## baddeleyite-type HfO2, vacancy-titanium pair (Vac_{Hf}–Ti_{Hf})
DFT-HSE06 results
remark: the host may rearrange around Ti_Hf–v_Hf(-2); Ti_Hf–v_Hf can rearrange into a lower defect; the host may rearrange around v_Hf(-2)
complex binding energy ((Ti_{Hf}-Vac_{Hf})²⁻ from Ti_{Hf}⁰ + Vac_{Hf}²⁻, positive if bound): 0.63 eV

## GaN, hydrogen-vacancy pair (H_{i}–Vac_{N})
DFT-r2SCAN results
remark: the atom fills the vacancy
complex binding energy ((Vac_{N}-H_{i})²⁺ from Vac_{N}⁺ + H_{i}⁺, positive if bound): 0.85 eV

## α-Al2O3 (space group R-3c), Ca on Al's site next to Mg on Al's site
DFT-HSE06 results
remark: the host may rearrange around Ca_Al–Mg_Al(+1)
complex binding energy ((Ca_{Al}-Mg_{Al})⁺ from Ca_{Al}⁺ + Mg_{Al}⁰, positive if bound): 0.90 eV

## α-quartz SiO2 (space group P3221), Hf on Si's site next to interstitial O
DFT-r2SCAN results
complex binding energy ((Hf_{Si}-O_{i})⁰ from Hf_{Si}⁰ + O_{i}⁰, positive if bound): 0.38 eV
complex binding energy ((Hf_{Si}-O_{i})⁻ from Hf_{Si}⁰ + O_{i}⁻, positive if bound): 0.94 eV
complex binding energy ((Hf_{Si}-O_{i})²⁻ from Hf_{Si}⁰ + O_{i}²⁻, positive if bound): 1.15 eV

## monoclinic Ga2O3, fluorine-fluorine pair (F_{O}–F_{O})
DFT-r2SCAN results
complex binding energy ((F_{O}-F_{O})²⁺ from F_{O}⁺ + F_{O}⁺, positive if bound): -0.27 eV

## m-ZrO2, germanium-carbon pair (Ge_{Zr}–C_{O})
DFT-HSE06 results
complex binding energy (Fermi energy at mid-gap, positive if bound): 2.59 eV
complex binding energy (neutral pair from neutral constituents, positive if bound): 2.01 eV

## monoclinic ZrHfO4 (space group #7), strontium-lanthanum pair (Sr_{Hf}–La_{Zr}), ordered alloy structure
DFT-HSE06 results
remark: the host may rearrange around La_Zr–Sr_Hf(+2); the host may rearrange around La_Zr(+2); the host may rearrange around Sr_Hf(+2)
complex binding energy (Fermi level at the host's own trapped hole's level, positive if bound): -0.14 eV

## cubic In2O3, magnesium-magnesium pair (Mg_{In}–Mg_{In})
PBE0 results
remark: the host may rearrange around Mg_In–Mg_In(+1); the host may rearrange around Mg_In(+1)
complex binding energy ((Mg_{In}-Mg_{In})⁺ from Mg_{In}⁰ + Mg_{In}⁺, positive if bound): 1.49 eV